Task: estimate the transition-state theory on r2SCAN+rVV10 (no better than guessing on published processes) result for the initial uptake of tetrakis(dimethylamido)hafnium after the inhibitor bis(dimethylamino)dimethylsilane (100 Pa; a layer with a one-molecule gap in each cell wherever it stays) on Pt(111) (clean) vs. a-HfO2 (6.7 OH nm⁻²) (under 10 Pa of precursor) (remark: this method missed its lab check on sticking probabilities; first steps on ideal surfaces, not a film's selectivity; one patch of a glass that a learned potential made; this approach missed its lab check on selectivity; uptake on HfO2 may be too high; uptake on Pt(111) may be too high).
Answer: log10 of the relative uptake rate on Pt(111) versus HfO2 at 150 °C 0.0, log10 of the relative uptake rate on Pt(111) versus HfO2 at 250 °C 0.0 and log10 of the relative uptake rate on Pt(111) versus HfO2 at 350 °C 0.0